When Ti$_2$CoAl$_3$ (P6$_3$/mmc) is calculated with SOGGA (remark: doubtful: it includes the strain energy of another functional's geometry), the ΔH$_f$ is -0.43 eV atom⁻¹.

We ran rev-vdW-DF2 on TiNbWAl (P4mm) (remark: doubtful: it includes the strain energy of another functional's geometry) and found that its ΔH$_f$ is -0.22 eV atom⁻¹.

We ran rev-vdW-DF2 on a freestanding sheet of Hf$_3$S$_4$Te$_2$ (C2/m) (1 layer thick) and found that its ΔH$_f$ is -1.39 eV atom⁻¹.

When NiAu$_6$Cu$_5$ (Immm) is calculated with PET-OMat-S (machine-learned potential), the ΔH$_f$ is -0.04 eV atom⁻¹.

When Ta3W2Mo (P4/mmm) is calculated with GGA-PBEsol, the ΔH$_f$ is -0.13 eV atom⁻¹.

We ran LDA on CaRuB (P4/nmm) (remark: doubtful: it includes the strain energy of another functional's geometry) and found that its ΔH$_f$ is -0.30 eV atom⁻¹.

We ran r2SCAN+SOC on CaZn$_2$GaAl (I$\bar{4}$m2) (remark: doubtful: it includes the strain energy of another functional's geometry) and found that its ΔH$_f$ is -0.36 eV atom⁻¹.

We ran r2SCAN+rVV10 on Mn₄YSi₂ (No. 65) (remark: doubtful: it includes the strain energy of another functional's geometry) and found that its ΔH$_f$ is -0.29 eV atom⁻¹.

We ran HSE on Nb$_2$Mo$_5$W (Immm) and found that its ΔH$_f$ is -0.09 eV atom⁻¹.

When Ca$_2$AlF$_8$ (C2/m) is calculated with mBEEF (remark: doubtful: it includes the strain energy of another functional's geometry), the ΔH$_f$ is -3.63 eV atom⁻¹.

When Sc2TiSnN (P4/mmm) is calculated with WC (remark: doubtful: it includes the strain energy of another functional's geometry), the ΔH$_f$ is -1.19 eV atom⁻¹.

We ran LDA on Ge$_9$C (R3m) (remark: doubtful: it includes the strain energy of another functional's geometry) and found that its ΔH$_f$ is 0.30 eV atom⁻¹.